Simulation summary

crystal	symmetry	functional	largest principal value of Z*(V) [e]	largest principal refractive index
V2O5	#5	derived from perturbation theory for the dielectric response (r²SCAN)	9.76	2.69